First-principles data

DFT-PBEsol run on Bi1 Cu1 Te2 (space group R3m) finished: cell volume per atom = 32 A^3/atom
GFN1-xTB (tight binding) run on Hf1 O8 Ti3 (space group P2/m) finished: hole conductivity effective mass (directional harmonic mean) = 0.861 m_e
vdW-DF2 run on anti-K2NiF4-type Sr₄Sb₂O finished: cell volume per atom = 32 A^3/atom
PET-OMat-S (machine-learned potential) run on C1 N2 Nb2 Ti1 (space group I4mm), shear strain of +6.75% between the [001] and [100] directions finished: E_strain = 17.16 meV atom⁻¹, shear stress τ = 7.501 GPa
DFT-PBE run on Al3 Ga1 O6 (space group R3), +1.6% (0001) biaxial strain finished: lattice parameter along the a axis = 4.950 Å, c-axis length = 13.13 Å, crystallographic density D_x = 4.408 g/cm^3, mean nearest-neighbour distance = 1.905 Å, shortest Al–neighbor distance in the first coordination shell = 1.898 Å, distance from aluminum to the furthest atom in its first coordination sphere = 2.018 Å
PET-OMat-S (machine-learned potential) run on Al2 Ga2 In1 Sb5 (space group R3m) finished: elastic modulus C44 = 22.28 GPa, Poisson's ratio ν_H in the Hill approximation = 0.259, hardness (Vickers, empirical estimate) = 3.709 GPa, longitudinal wave velocity of the polycrystalline aggregate = 3.944 km/s, aggregate shear-wave velocity V_S = 2.249 km/s, elastic-constant Debye temperature T_D = 236.0 K
DFT-PBE run on As1 S1 Sb1 Te2, 2D slab, biaxially strained in plane by -1% finished: mean nearest-neighbour distance = 2.854 Å, thickness between the outermost atoms = 6.731 Å, shortest Sb–neighbor distance in the first coordination shell = 2.895 Å, distance from antimony to the furthest atom in its first coordination sphere = 2.957 Å
DFT-PBE run on Cl5 I1 Li6 (space group Cmmm) finished: average electron effective mass = 0.43 m_e